At the r2SCAN level, Cu impurity in Ta₂N (P3̄1m, No. 162) (chemical-potential range limited by precipitation of the pure elements or by vacancies forming spontaneously, without other compounds as competing phases) (remark: not checked against measurements) shows a Q_int (equilibrium, Ta-rich, from the most stable site) of 3.74 eV and a Q_int (equilibrium, N-rich, from the most stable site) of 5.28 eV.
At the r2SCAN level, Ga impurity in NiSi (Pnma, No. 62) (chemical-potential range limited by precipitation of the pure elements or by vacancies forming spontaneously, without other compounds as competing phases) (remark: not checked against measurements) shows a Q_int (equilibrium, Ni-rich, from the most stable site) of 4.87 eV and a Q_int (equilibrium, Si-rich, from the most stable site) of 3.93 eV.
At the r2SCAN level, Ni impurity in ZrN (Fm3̄m, No. 225) (chemical-potential range limited by precipitation of the pure elements or by vacancies forming spontaneously, without other compounds as competing phases) (remark: not checked against measurements) shows a Q_int (equilibrium, Zr-rich, from the most stable site) of 4.91 eV and a Q_int (equilibrium, N-rich, from the most stable site) of 5.19 eV.
According to RPBE on r²SCAN geometries, Zn impurity in Ti₅Si₃ (P6₃/mcm, No. 193) (chemical-potential range limited by precipitation of the pure elements or by vacancies forming spontaneously, without other compounds as competing phases) (remark: not checked against measurements) has a Q_int (equilibrium, Ti-rich, from the most stable site) of 2.52 eV and a Q_int (equilibrium, Si-rich, from the most stable site) of 1.78 eV.